DFT results

When Ta_Al in ordered In0.75Al0.25As (space group P-43m) (alloy with ordered site occupancies) is calculated with HSE06, the nearest-neighbour Ta–As distance, charge state +2 is 2.49 Å, the tantalum displacement from the lattice site in the +2 charge state is 0.01 Å, the nearest-neighbour Ta–As distance, charge state +1 is 2.52 Å and the tantalum displacement from the lattice site in the +1 charge state is 0.01 Å.